{"compound": "Ca2Ge", "space_group": "Fm-3m", "system": "+0.75% biaxial strain in the (001) plane", "method": "LDA", "theoretical minimum vertical band gap [eV]": 0.533}